Simulation summary

Compound	System	Functional	B-F bond distance (bond that forms during the reaction) [angstrom]	Mayer bond order of the new B–F bond made by the reaction
transition state for gas-phase ligand exchange between RuHF₄ and BH₃ to give RuH₂F₃ and BH₂F	quartet path, step 2 of 2	ωB97X-V	1.37	0.92